{"compound": "AgCuAl2S4", "space_group": "I-42m, #121", "method": "hybrid DFT (HSE06)", "ΔEf [eV/atom]": -0.9}
{"compound": "La3Au3Bi2Sb2", "space_group": "I213, #199", "method": "hybrid DFT (HSE06)", "calculated direct band gap [eV]": 0.87, "crystallographic density Dx [g/cc]": 10.26, "energy relative to competing phases [meV per atom]": 1}
{"compound": "Zn4SiO6", "space_group": "P21, #4", "method": "DFT (r2SCAN)", "high-frequency relative permittivity": 3.36, "lowest zone-center optical phonon frequency [cm^-1]": 81, "maximum phonon frequency ω_max at Γ (with NAC) [cm^-1]": 1006, "average frequency ω_avg of the polar lattice vibrations [cm^-1]": 285}
{"compound": "BaReOs3Si4", "space_group": "Pm, #6", "method": "DFT (r2SCAN)", "net magnetic moment μ [μB per atom]": 0.0}
{"compound": "Ta2CuZn3", "space_group": "P63/mmc, #194", "system": "(11-22) surface plane", "method": "DFT (r2SCAN)", "vacuum work function [eV]": 4.3}
{"compound": "La2O2(O2)", "space_group": "C2/m", "method": "Boltzmann equation in the hybrid HSE06", "wave-like tunneling fraction of κL at 300 K from the Boltzmann transport equation with HSE06 [%]": 2.42, "highest-to-lowest directional ratio of lattice thermal conductivity κl at 300 K obtained by solving the BTE with HSE06": 1.55, "smallest principal value of the HSE06 BTE lattice thermal conductivity tensor at 300 K [W/(m·K)]": 5.93, "phonon ⟨Γ/ω⟩ at 300 K (HSE06, BTE) [%]": 2.16, "orientationally averaged κph at T = 300 K from the BTE with HSE06 force constants [W/(m·K)]": 7.89, "average lattice thermal conductivity at 300 K for a grain size of 20 nm (HSE06) [W/(m·K)]": 3.4}
{"compound": "PaAu2Sn", "space_group": "P63/mmc, #194", "method": "DFT (r2SCAN)", "net magnetic moment μ [μB per atom]": 0.0}
{"compound": "GaN", "space_group": "P63cm", "method": "DFT (r2SCAN)", "crystallographic density Dx [g/cc]": 4.46, "energy relative to competing phases [meV per atom]": 288, "crystal binding energy relative to isolated atoms [eV/atom]": 4.18, "lab value": "GaN (wurtzite, P63mc): density 6.1 g/cm³ (300 K), cohesive energy 4.48 eV per atom"}
{"compound": "chalcopyrite BeSiP2", "system": "carriers: electrons", "method": "PBEsol, with the gap widened to HSE06's", "ion-clamped dielectric constant (Eg increased to the HSE06 value)": 8.4, "static relative permittivity εr with the bandgap opened to match HSE06": 9.6}
{"compound": "BiVO3", "space_group": "P21/c, #14", "method": "r2SCAN+U, with HSE06's ε∞", "maximum phonon frequency ω_max at Γ (with NAC) [cm^-1]": 650, "maximum refractive index n over all polarization directions": 2.58}
{"compound": "YAl2N3", "space_group": "Cmc21, #36", "method": "hybrid DFT (HSE06)", "calculated direct band gap [eV]": 3.55, "calculated band-gap energy (incl. SOC) [eV]": 3.38}
{"compound": "Y3MgN", "space_group": "Pm-3m, #221", "system": "(210) surface plane", "method": "DFT (r2SCAN)", "vacuum work function [eV]": 2.9}
{"compound": "Se", "space_group": "P2/c", "method": "r2SCAN+rVV10", "ΔEf [eV/atom]": 0.0, "lab value": "Se (amorphous): formation enthalpy 1.2 kcal/mol (298 K, glassy)"}
{"compound": "In2Al3As5", "space_group": "Imm2, #44", "system": "gap: own, wavelength: 1550, thickness: 500", "method": "r2SCAN with independent particles and r2SCANh's gap", "polarization-dependent absorption edge shift [eV]": 0.18, "optical absorption coefficient α at 1550 nm [per μm]": 0.00, "maximum theoretical power conversion efficiency (PCE) of a solar absorber layer 500 nm thick [%]": 20.4, "high-frequency dielectric constant ε∞ in the independent-particle approximation": 8.79}
{"compound": "CuBe3Al2", "space_group": "P63/mmc", "method": "DFT (r2SCAN)", "r2SCAN square-wire resistivity ρ (w = 8 nm, T = 300 K) [μΩ-cm]": 24.5}
{"compound": "bismuth iridate pyrochlore", "method": "SCAN", "ΔEf [eV/atom]": -1.1}